Simulation summary

Compound  Symmetry  Case  Theory  Remark  Result
(110)-oriented Sc2Hf2N3 surface  C2/m  film 9.1 angstroms in thickness  r2SCAN+SOC  doubtful: it includes the strain energy of another functional's geometry  E_surf 2.5 J m-2
(001)-oriented Al5S8 surface  F-43m  film 14.7 angstroms in thickness  DFT-PBEsol  -  E_surf 0.2 J m-2
Zn2AlInN2O2  Pc  -  DFT-PBEsol  -  hole effective mass (harmonic mean over directions) 0.505 mₑ; median optical excitation energy 6.404 eV; alloy formation enthalpy from the Pca21 parent compounds ZnAlNO and ZnInNO 28.87 meV per atom
β-NaN3  -  neutral oxygen interstitial, cell size N_atoms = 32  DFT (LDA)  -  total magnetic moment per cell 2 μ_B; highest spin magnetic moment among all atomic sites 1.002 μ_B
Sn4Ge9Si3  P1  P substituting for Ge (site 7 of 9), 1 in 18  N12  doubtful  substitution energy 0.2 eV
Mn2Co21B6  Fm-3m  substitutional carbon on the boron site, 1 in every 6 substituted  r2SCAN+rVV10  doubtful: it includes the strain energy of another functional's geometry  substitution energy 1.0 eV
BeHgZnTe3  Imm2  (010) surface, 8.5 Å film  MS1  -  electron affinity (EA) 3.6 eV
triclinic La2W2O9  -  substitutional titanium on the lanthanum site (site 1 of 2), 1 in every 4 substituted  DFT-r2SCAN  doubtful  calculated largest spacing between adjacent energy levels near the Fermi level 2.546 eV
(100)-oriented Mg2HgZnSe4 surface  I-42m  film 14.8 angstroms in thickness  N12  doubtful: it includes the strain energy of another functional's geometry  E_surf 0.6 J m-2
In4Ga3AlAs8  Pm  neutral indium vacancy (site 3 of 4), cell size N_atoms = 32  DFT-PBEsol  doubtful: the moment doesn't fit the electron count, so bands are partly filled on this k-mesh  calculated HOMO-LUMO gap 0.000 eV
Ga4SeSTe4  Cm  -  DFT-HSE06  -  cell volume per atom 30 Å³ per atom
V4Cr3Ru  Pmmm  -  SevenNet-l3i5 (machine-learned potential)  -  cell volume per atom 13 Å³ per atom